DFT results

When hexagonal close-packed Ru(0001) with randomly deposited, annealed O at an areal density of 14.8 atoms/nm² (mean of 2 samples, 101 Å² surface cell) is calculated with r²SCAN, the mean Ru-O bond length at the interface with the substrate, added-atom bonds only is 1.97 angstrom.